Calculated properties

Si(CH2CH2CF3)(OH)2-OSiH3 cluster (modelling a low-k film or a silane monolayer) undergoing Si-O bond cleavage by HF2⁻ in water, 3 further explicit waters, etchant at 1 mol/L, associative path
functional: ωB97M-V/C-PCM//B3LYP-D4
remark: this method missed its lab check
G_rel of the reactant complex (RC) at 25 °C, with the infinitely separated reactants set to zero: 28.4 kJ/mol
ΔG‡(TS1) vs. separated reactants (Si–F formation, 25 °C): 57.2 kJ/mol
G(adduct intermediate) − G(separated reactants) at 25 °C: 44.9 kJ/mol
G(TS2) − G(separated reactants) for Si–O bond breaking with H transfer at 25 °C: 48.8 kJ/mol
G(product complex) − G(separated reactants) at 25 °C: 19.5 kJ/mol

clean GaSb(110), reaction Be (adatom) + Ga (top layer) → Be (top layer) + Ga (adatom) (incorporation of an adatom), 1.58 nm² cell
functional: r2SCAN+rVV10
q_Bader(Be, top layer): 1.49 e

gaseous B(SH), name: (sulfanyl)boron
functional: binary-encounter-Bethe (BEB) theory on G0W0 levels//ωB97X-D3(BJ)
remark: not checked against measurements
energy of the electron-impact ionisation cross-section maximum: 61 eV

amorphous InGaZnO4 of low density (5.53 g/cm³), metal atom (of those within 4 Å) whose 1s level changes most at interstitial H (charge +1)
functional: r2SCAN ΔSCF
remark: not checked against measurements; a learned potential made the glass; without the cell's charged background, about 0.2 eV higher per unit of positive charge; some sites include a lasting rearrangement of the glass
Ga 2p XPS binding-energy shift from the element's average in the defect-free film (mean over 12 Ga-occupied sites): 0.24 eV
min. ΔBE(Ga 2p) (12 Ga sites, vs. mean Ga BE of the defect-free film): -0.13 eV
E_b(Ga 2p, highest of 12 Ga sites) − E_b(Ga 2p, defect-free film mean): 0.72 eV
mean Ga 2p binding energy of the 9 sites bound to 4 O minus that of all Ga atoms in the defect-free film: 0.29 eV
mean Ga 2p binding energy of the 3 sites bound to 5 O minus that of all Ga atoms in the defect-free film: 0.09 eV
In 3d XPS binding-energy shift from the element's average in the defect-free film (mean over 12 In-occupied sites): 0.25 eV

otherwise passivated Si(001)-(2×1):Cl surface, reaction Si2Cl6(g) → Si2Cl5* + Cl* (dissociative adsorption) at the two atoms of one dimer (bare Si and bare Si), 2.36 nm² cell
functional: r2SCAN+rVV10
remark: not checked against measurements
initial-state adsorption energy ΔE_ads (negative if energetically favourable): -0.65 eV
relative energy of the product (non-interacting reactants taken as zero): -2.20 eV

gas-phase abstraction Ru(η4-C4H6)(η6-C6H5Et) + O → Ru(cyclo[C(CH2CH2)CHCHCHCHCH])(CH2CHCHCH2) + OH, PhEt: ethylbenzene
functional: transition-state theory with Eckart tunneling on ωB97M-V//ωB97X-D3(BJ) (ωB97X-V for some structures)
remark: not checked against measurements; in ωB97M-V at 300 °C it's limited by collisions, so only an upper bound; overstated, as the saddle lies below the reactants; the pair may be trapped as a complex
log10 per-collision reaction probability (HPL, 100 °C): 0.0
log10 per-collision reaction probability (HPL, 200 °C): 0.0
log10 per-collision reaction probability (HPL, 300 °C): 0.0
log10 per-collision reaction probability (HPL, 400 °C): 0.0

α-cristobalite SiO2(101) with 4.9 single silanols per nm², band of the bend of OH bonded to Hf (one mode per cell) at the reacting site before the step Hf-O-H* + SiMe3(NMe2) → Hf-O-SiMe3* + HNMe2 (earlier: HfCl4 binds at O-H and loses Cl as HCl, then H2O replaces the grafted group's Cl with OH, releasing HCl (three times)), 1.6 nm² cell
functional: r2SCAN+rVV10
remark: not checked against measurements; less sure, as it couples to atoms that were held
absolute IR intensity A per cell (E-field perpendicular to the surface): 16 km/mol

CuBe in Pm-3m, in tension along [110], other stresses relaxed
functional: r2SCAN
remark: past the first instability in r2SCAN
dilatation at 7.5% applied strain in tension: 4.4 %
dilatation at 10% applied strain in tension: 6.1 %
dilatation at 12.5% applied strain in tension: 8.0 %
dilatation at 15% applied strain in tension: 9.9 %
dilatation at 17.5% applied strain in tension: 11.9 %
dilatation at 20% applied strain in tension: 13.9 %